Formula & Case & Method & Remark & Result \\
\hline
In at the coherent interface of Cu(111) with two sheets of h-BN & one solute atom per 0.66 nm², matched at 1:1 surface cells, rotated by 0°, BN strained by 0.7% and 0.7% & r2SCAN+rVV10 & not checked against measurements; an idealized interface, with no sites tried inside the BN & ΔE$_{seg}$^s, bulk Cu substitutional site → Cu fracture surface (negative if segregation is favored) -1.26 eV \\
Pd-doped Σ13 (510)[001] symmetric tilt grain boundary in fcc Cu & one solute per 0.98 nm² of boundary area & r²SCAN & not checked against measurements & segregation energy to the free surface, referenced to a substitutional solute in bulk Cu, without solute migration to another surface site after cleavage (negative favours segregation) -0.11 eV \\
Br at the coincidence interface of Cu(111) with bcc Ta(110) & one impurity atom per 0.78 nm², near-coincidence match of 14:10 surface cells, in-plane rotation 10.2°, misfit accommodated by straining the tantalum 3.1% and -2.7% & r²SCAN & not checked against measurements; an idealized interface, with no sites tried inside the Ta; the conductor would break within itself first & free-surface segregation energy E$_{seg}$ (substitutional site in bulk Cu → Ta fracture surface, negative if bound) -5.48 eV \\